Simulation summary

| Compound | Space group | System | Theory | Surface energy γ [J/m^2] |
|---|---|---|---|---|
| BaAl2Te4 | P4/nbm | (101) surface, 10.5 Å film | r²SCAN | 0.46 |
| Cu5GaAl2 | I4/mmm | (100) surface, 4.2 Å film | PET-OMAD-S (machine-learned potential) | 1.10 |